Simulation summary

* β-ZrF4(100) surface, ligand transfer F* + CH3COOH → CH3COO* + HF, which hands CH3COO to a top Zr atom (originally bonded to 6 F), surface unit cell of 1.54 nm²: RPBE//r²SCAN+rVV10 (remark: r2SCAN+rVV10 missed its lab check on barriers; a lower path may exist; the product has a lower form) highest overall barrier between any state and a later state, with the desorption step counted 1.76 eV
* HZO (space group Pc, no. 7), Sr_{Hf}–H_{i}, polar orthorhombic phase, Hf and Zr in alternate (001) planes, charge -1, atom: O with 1 H at 0.97 Å, 1 Hf at 2.10 Å, 1 Zr at 2.26 Å and 1 Sr at 2.43 Å, 1.0 Å from the defect: r²SCAN ΔSCF (remark: such values missed their lab check) ΔE_B(O 1s) relative to the same site in the perfect lattice 1.95 eV, O 1s core-level binding energy shift relative to the average over O sites in the perfect crystal 1.73 eV, initial-state component of the oxygen 1s XPS chemical shift, referenced to the same crystallographic site in the defect-free host 1.15 eV, ΔE_B(O 1s) due to final-state effects (vs. the same site in the pristine host) 0.80 eV
* platinum (space group Fm-3m, no. 225), free-standing 1.13 nm thick (111) film, slab of 5 atomic layers, ordered H adlayer (7.5 atoms/nm²) on the top surface, 300 K, transport along [1-21]: RPBE on rescaled PBEsol geometries (remark: not checked against measurements) ballistic conductance per unit width G/W 23.8 G₀/nm, ballistic conductance per unit cross-sectional area 1.60 ×10¹⁵ S/m², bulk-normalized ballistic conductance per area 0.785, (σ/τ)/(σ/τ)_bulk at equal constant τ 0.557, G_bal/G_bal,clean along the same crystal direction 0.903
* Si vacancy plus 2 H atoms near the interface of HfO2 on an Si(001) substrate, 3.1 Å deep in Si, interface 1, top HfO2/Si(001) interface: DFT (r2SCAN) (remark: one site in one model; not checked against measurements) energy released on binding 2 free H atoms at constant charge -1 6.04 eV, energy released on binding 2 free H atoms at constant charge -2 5.57 eV
* wurtzite gallium nitride (space group P63mc, no. 186), P_{N}–F_{i}, q = +1, point group Cs: HSE06 at r²SCAN's lattice fluorine–phosphorus bond distance in the defect center 1.656 Å
* (V_S + F) near the interface of monolayer WS2 with an overlying amorphous HfO2 film, 1.5 Å from interface 1 in monolayer WS2: HSE06+D3(BJ) (remark: one site in one model; this method missed its lab check) isotropic HFCC (183W) of the atom with the largest spin population, charge state 0 13.2 MHz
* hydroxylated monoclinic ZrO2(001), with 7.5 bridging OH per nm², band of the O-H stretch of weakly hydrogen-bonded OH bonded to two Zr (one mode per cell) at the reacting site after the step O-H* + MoO2Cl2 → O-MoO2Cl* + HCl, 1.1 nm² cell: r²SCAN+rVV10 (remark: such values missed their lab check in r2SCAN+rVV10; the product may have lower forms; rough for a hydrogen-bonded group) fundamental frequency in the Morse oscillator model 3508 1/cm
* bare Mo(110), band of the antisymmetric Co-C stretch of CH bonded to two C and Co (one mode per cell) at the reacting site after the step CoCp(CO)2 → Co(C5H5)(CO)* + CO*, 1.1 nm² cell: r²SCAN+rVV10 (remark: such values missed their lab check in r2SCAN+rVV10; the product may have lower forms) harm. freq. 364 1/cm, harmonic frequency ω of the deuterated analog (D for H) 345 1/cm
* 3C-silicon carbide (space group F-43m, no. 216), Ir_{Si} defect, 3C polytype, charge 0, spin 1/2, about Cs symmetry, nucleus: C with 4 Si at 1.88 to 1.89 Å, 4.77 Å from the atom with the most spin, mean of 2 alike, the 2nd highest in isotropic coupling's size of 4 such: DD-PBE0 on HSE06 geometries (remark: probably depends on the cell's size) carbon-13 contact hyperfine coupling 14.0 MHz, b(¹³C) (where A∥ = a + 2b) 0.79 MHz, integrated spin magnetization in the atom's Voronoi volume 0.009 electrons
* conversion of adsorbed NH3 and adsorbed oxygen into adsorbed NH2 and adsorbed OH on Hf/N-terminated HfN(100): RPBE//rev-vdW-DF2 (remark: a lower minimum lies just before the saddle; the top lies below the separated reactants or products) activation barrier with respect to the separately adsorbed reactants -0.33 eV
* N on O's site near the interface of amorphous Al2O3 on amorphous InGa3Zn2O8, 2.5 Å into the amorphous InGa3Zn2O8 from interface 1: HISS (remark: one site in one model; a metastable level in HSE06; includes a wider rearrangement of the stack; the same calculation in HSE06 missed its lab check) ε(+1/0) − E_VBM, a-InGa3Zn2O8 2.39 eV
* tetragonal P42/nmc HfO2 with Mg and Nb substituting 3.12% and 6.25% of the cations, respectively, σ = 0, single SQS configuration, Hf29Nb2MgO64: DFT-LDA (remark: not checked against measurements; the cell is held, and may deform if free) average ion-clamped dielectric constant ε_∞ 5.28
* clean AlN(10-10) surface, Si atom (in SiH3; bonded to 3 H, and to N of the surface) of the adsorbed product of the step SiH3(NiPr2) → SiH3* + NiPr2*, surface concentration Γ = 1.08 nm⁻²: HSE06 ΔSCF on r²SCAN+rVV10 geometries (remark: its lab check passed, but had no case like this; the product may have lower forms) E_B(Si 2p3/2) (adsorbate-free surface E_vac = 0, calibrated to one experimental line) 106.37 eV
* supported 4-atom W cluster on hydroxylated m-HfO2(-111) bearing 2.3 terminal and 2.3 bridging OH groups per square nanometre, most stable configuration found, no reaction with the surface: HSE06+D3(BJ)//r²SCAN+rVV10 (remark: the same calculation in r2SCAN+rVV10 missed its lab check; rests on an intact structure that is metastable against reacting with the surface) average adatom–adatom binding energy per atom of the cluster, isolated-adatom reference (positive = attractive) 2.37 eV, E_b = (E_slab + n E_atom − E_cluster/slab)/n 4.71 eV, fragmentation energy into adsorbed clusters of 2 and 2 atoms 4.63 eV
* surface reaction O3_ads → O2_ads + O_ads on Ir(111) with 2.9 × 10¹⁴ cm⁻² of preadsorbed PF3, 1.03 nm² surface supercell: harmonic transition-state theory on r²SCAN+rVV10//rev-vdW-DF2 (remark: the same calculation in rev-vdW-DF2 missed its lab check on clean surfaces' barriers; a stray imaginary mode, so a lower structure may lie near; an adsorbed state may be short-lived; it may split as it lands; no saddle, as the path falls straight to the products) log10 of the rate constant of the forward reaction in s⁻¹ at 200 °C 12.0, log10 of the rate constant of the forward reaction in s⁻¹ at 300 °C 12.0, log10 of the rate constant of the forward reaction in s⁻¹ at 400 °C 12.0
* a Si dangling bond (backed by three O) near the interface of SiO2 on Si(110), 4.3 Å into the amorphous SiO2 from interface 2, total charge 0, reaction: Si-H + HCl → Si-Cl + H2: r²SCAN+rVV10 (remark: one path at one site in one model; the reactants have a lower arrangement; not checked against measurements) forward energy barrier 1.00 eV, reaction energy, ΔE -1.49 eV
* the gas-phase protolysis Ru(C2H5)Cp(CO)2 + CH3CH2OH → Ru(CH3CH2O)Cp(CO)2 + C2H6: transition-state theory with Eckart tunneling on ωB97M-V//ωB97X-D3(BJ) (remark: this method missed its lab check on rates) high-pressure-limit log₁₀(reaction efficiency per collision) at 100 °C -34.8, high-pressure-limit log₁₀(reaction efficiency per collision) at 200 °C -28.8, high-pressure-limit log₁₀(reaction efficiency per collision) at 300 °C -24.8, high-pressure-limit log₁₀(reaction efficiency per collision) at 400 °C -22.0
* luzonite Ga3AlAs4 (space group P-43m), W on Ga's site, an ordered alloy: DFT (r2SCAN) r_min(W–As), charge state q = +1 2.47 Å, magnitude of the W displacement from its lattice site for defect charge +1 0.01 Å, r_min(W–As), charge state q = -1 2.44 Å, magnitude of the W displacement from its lattice site for defect charge -1 0.00 Å
* alpha-aluminum oxide (space group R-3c, no. 167), N_{O}–Cu_{i}, charge +1, spin 1/2, about C1 symmetry, nucleus: O with 4 Al at 1.91 to 2.08 Å and 1 Cu at 1.96 Å, 1.96 Å from the atom with the most spin: r²SCAN on HSE06 geometries C_Q(¹⁷O) 2.14 MHz, integrated spin magnetization in the atom's Voronoi volume 0.059 electrons
* α-cristobalite SiO2(101) surface with 4.9 single silanol groups per nm², band of the O-H stretch of OH bonded to Hf and Ta (one mode per cell) at the reacting site after the step Ta-O-H* + HfCl4 → Ta-O-HfCl3* + HCl (earlier: TaCl5 binds at O-H and loses Cl as HCl, then H2O replaces the grafted group's Cl with OH, releasing HCl (four times)), 1.6 nm² supercell: rev-vdW-DF2 (remark: not checked against measurements; the product may have lower forms) out-of-plane IR intensity per cell 9.6 km/mol
* gas-phase proton-transfer reaction WO(OH)F3 + H2O → WO(OH)2F2 + HF: r²SCAN-D4//ωB97X-D3(BJ) (remark: the same calculation in ωB97M-V missed its lab check on activation energies; the saddle lies below the separated products) enthalpy of activation at 298 K (singlet pathway, from separated reactants) -7.5 kJ/mol
* Si-O bond breaking by H2O in the water-solvated Si(OH)3-OSi(OH)2F cluster model of SiO2, 3 additional explicit water molecules, pure water, associative mechanism: ωB97M-V/SMD//B3LYP-D4 (remark: this method missed its lab check) free energy of the pre-reaction complex with respect to the isolated reactants at 25 °C -0.3 kJ/mol, Gibbs energy of activation Δ‡G for TS1 measured from the isolated reactants (formation of the Si-O bond, 25 °C) 49.8 kJ/mol, Gibbs free energy of the first intermediate (adduct) relative to the separated reactants at 25 °C 49.3 kJ/mol, ΔG(separated reactants → adduct Int2) at 25 °C 75.7 kJ/mol, relative free energy of the product complex (PC) at 25 °C, with the sum of the isolated reactants set to zero 15.9 kJ/mol
* single Hf atom adsorbed on Fe(100): transition-state theory on RPBE (remark: the same calculation in r2SCAN+rVV10 missed its lab check on barriers; the prefactor is assumed, and may be tenfold off) k_ex per path, adatom ↔ surface atom (T = 25 °C) 1.3 s⁻¹, k_ex per path, adatom ↔ surface atom (T = 100 °C) 350 s⁻¹, k_ex per path, adatom ↔ surface atom (T = 250 °C) 210000 s⁻¹, k_ex per path, adatom ↔ surface atom (T = 400 °C) 7.1e+06 s⁻¹
* H in-diffusion saddle point for the Si termination of ZrSi2(021), axes c < a < b, the most weakly bound atom of an adsorbed layer of 9.8 H atoms/nm² (6 per cell), with the others left on the surface, between its most stable site up to 2.58 Å deep and that 2.58 to 5.16 Å deep: rev-vdW-DF2 H vib. freq. (fixed host, lower of 2 modes ⊥ to path) 1049 1/cm, upper transverse-mode frequency of hydrogen in the rigid-lattice approximation 1137 1/cm